formula	symmetry	system	theory	WF [eV]
TaO (tantalum monoxide)	Pm-3m, no. 221	(110) slab, t_film = 6.9 Å	DFT-PBEsol	3.5
NbMo2Se4Te2	Cm	sheet, 2 layers	N12	4.9